r²SCAN+rVV10 gives GaSCl (Pnma) a highest vibration at Γ, without the longitudinal shift of 450 cm⁻¹, a frequency of the strongest Raman line of 335 cm⁻¹, a scattering efficiency of the strongest Raman line above 50 cm⁻¹ of 556.1 10⁻⁹ per cm and steradian, a scattering efficiency of all the Raman lines above 50 cm⁻¹, longitudinal ones aside of 1209.1 10⁻⁹ per cm and steradian and a share of the strongest Raman line in the area of all above 50 cm⁻¹, longitudinal ones aside of 46 %.